Calculated properties

compound; space group; case; theory; remark; result
Y₃Pd₂; P4/mbm, No. 127; -; DFT-PBEsol; -; "density of states within about 0.2 eV of the Fermi level 0.911 states/eV per atom; elastic constant C11 84.58 GPa; elastic constant C12 94.12 GPa; elastic constant C13 68.57 GPa; elastic constant C33 89.74 GPa; elastic constant C44 25.21 GPa"
Ca2Au3Al4Si2; Cmmm; (110) surface, 4.1 Å film; DFT-PBEsol; doubtful; density of states within about 0.2 eV of the Fermi level 0.534 states/eV per atom
WRuO₄; Cmmm, No. 65; (010)-oriented surface, 10.3 Å slab; r2SCAN+rVV10; -; density of states within about 0.2 eV of the Fermi level 0.417 states/eV per atom
Hf₂CrN₃; Immm, No. 71; -; DFT-HSE06; -; "density of states within about 0.2 eV of the Fermi level 0.173 states/eV per atom; spin polarisation near the Fermi level -11.36 %; largest spin moment on one atom 2.968 μB"